Simulation summary

compound, symmetry, system, functional, result
anti-ThCr2Si2-type BiLa₂O₂, -, "Sr at the Bi position (Sr_{Bi}), 1-in-5 replacement", DFT (r2SCAN), density of states N(E) averaged over approximately E_F ± 0.4 eV 0.056 states/eV per atom
Mn₃RhTe₈, "R3̄m, #166", "2D slab, 2-layer-thick film", rVV10, energy of cleavage 0.50 J m⁻²
VTe₂H, "R3m, #160", "2D slab, 2-layer-thick film", TASK, hole conductivity effective mass (directional harmonic mean) 0.346 m0
Pt₆Co₅Mo, "Immm, #71", -, DFT (PBEsol), incompressibility 258 GPa
BiSeBr, P3m1, -, PET-MAD-S 1.6+D3(BJ) (machine-learned potential), volume 31.3 A^3/atom
Pd₅Mo, "P6̄2m, #189", "(101̄0) facet, film thickness 12.4 Å", N12, E_vac − E_F 4.51 eV
chalcopyrite-type CuPN₂, -, "Be at the Cu position (Be_{Cu}), 1-in-8 replacement", SevenNet-l3i5+D3(BJ) (machine-learned potential), ΔE_sub -1.40 eV
MoTa₃, "Immm, #71", -, DFT (r2SCAN), volume 17.4 A^3/atom